First-principles data

According to DFT (PBEsol), diffusion of Cl along the (10-11)[1-210] symmetric tilt GB in hcp Ru (remark: the same calculation in r2SCAN missed its lab check) has an excess energy of Cl on a substitutional site over the most favorable Cl configuration there of 0.00 eV, an energy difference between the substitutional Cl–vacancy pair on Ru sites and the most stable state of Cl there of 0.86 eV and a ΔE of the Cl interstitial or interstitialcy vs. the most stable Cl configuration there of 1.63 eV.

According to RPBE, Cl migration along the Ti-terminated Rh(111)/TiN(111) coincidence interface (matched at 16:13 surface cells, rotated by 13.9°, TiN strained by -0.4% and -0.4%) (remark: the same calculation in r2SCAN missed its lab check; an idealized interface) has an excess energy of Cl on a substitutional site over the most favorable Cl configuration there of 0.16 eV, an energy difference between the substitutional Cl–vacancy pair on Rh sites and the most stable state of Cl there of 0.00 eV and a ΔE of the Cl interstitial or interstitialcy vs. the most stable Cl configuration there of 1.64 eV.

According to r2SCAN meta-GGA, Cl diffusion along the coincidence interface of Cu(111) with Ta-terminated trigonal Ta2N(0001) (matched at 13:9 surface cells, rotated by 13.9°, Ta2N strained by -1.2% and -1.2%) (remark: this method missed its lab check; an idealized interface) has an excess energy of Cl on a substitutional site over the most favorable Cl configuration there of 0.51 eV and an energy difference between the substitutional Cl–vacancy pair on Cu sites and the most stable state of Cl there of 0.00 eV.

At the DFT (PBEsol) level, Cl diffusion along the Σ5 (210)[001] symmetric tilt grain boundary in fcc Rh (remark: the same calculation in r2SCAN missed its lab check) shows an excess energy of Cl on a substitutional site over the most favorable Cl configuration there of 0.00 eV, an energy difference between the substitutional Cl–vacancy pair on Rh sites and the most stable state of Cl there of 0.55 eV and a ΔE of the Cl interstitial or interstitialcy vs. the most stable Cl configuration there of 0.61 eV.